First-principles data

Compound, Symmetry, Functional, Remark, Result
magnesium cadmium selenide (MgCd5Se6), P3m1, PBEsol, -, volume per atom 27.9 Å3/atom
VSi5C6, P-4m2, PET-OMAD-S (machine-learned potential), without LO-TO splitting, highest Γ-point phonon frequency 885 cm^-1